Computed values

Crystal  Case  Method  Remark  Result
V_O+H near the SiO2/4H-SiC polar-face interfaces  5.0 Å into the amorphous SiO2 from interface 1, the Si face, (0001), of 4H-SiC against SiO2  HISS  one site in one model; one charge is only metastable; the same calculation in HSE06 missed its lab check  Fermi level above the 4H-SiC VBM at which charge states 0 and -1 have equal formation energy 3.83 eV
C_3≡P configuration, P substituting for the dangling-bond Si, near the Al2O3/4H-SiC(0001) interface  0.9 Å into the 4H-SiC from interface 1, the Si face, (0001), of 4H-SiC against Al2O3  HSE  one site in one model; this method missed its lab check  Fermi level above the 4H-SiC VBM at which charge states +1 and 0 have equal formation energy 0.65 eV